First-principles data

Compound & Symmetry & Method & Result \\
\hline
TiTcBe4 & F-43m & r2SCAN & total magnetic moment per atom 0.0 Bohr magnetons per atom \\
tetragonal FeNi6Sb & P4/mmm & r2SCAN & E_form -0.1 eV per atom \\
monoclinic SrLa7Cu4Sn4O24 & Pm & r2SCAN & calculated band gap in the presence of spin-orbit coupling 0.00 eV \\
orthorhombic LaPt4Ga & Cmmm & r2SCAN & shortest Pt–Ga bond length 2.63 Å; shortest La–Pt bond length 3.01 Å \\
monoclinic TiNiP & P2_1/m & r2SCAN & real part of the dielectric constant at a wavelength of 633 nm 7.8; imaginary permittivity ε″ at 633 nm 23 \\
Y4NSe2S & P2/m & r2SCAN & wavelength of the reflectance dip 460 nm; minimum reflectance of the dip 16 % \\
triclinic Mn2V3Sb(PO4)6 & P1 & r2SCAN+U & mean atoms-in-molecules (AIM) basin volume for Mn 11.8 Å³; mean atoms-in-molecules (AIM) basin volume for V 7.8 Å³; mean atoms-in-molecules (AIM) basin volume for Sb 8.7 Å³; mean atoms-in-molecules (AIM) basin volume for P 2.8 Å³; mean atoms-in-molecules (AIM) basin volume for O 15.5 Å³ \\
Mn2Ni2IrPtAl2 & P-4m2 & r2SCAN & 3d-projected electron count per Mn site in the occupied bands 5.6; normalized first moment of the occupied Mn 3d projected density of states about E_F -3.07 eV; 3d-projected electron count per Ni site in the occupied bands 8.8; normalized first moment of the occupied Ni 3d projected density of states about E_F -2.52 eV; 5d-projected electron count per Ir site in the occupied bands 8.2; normalized first moment of the occupied Ir 5d projected density of states about E_F -3.51 eV \\